First-principles data

Task: estimate the HISS result for the (0001) face of LuO3Y in R-3 (film thickness 19.8 Å).
Answer: ionisation energy 4.8 eV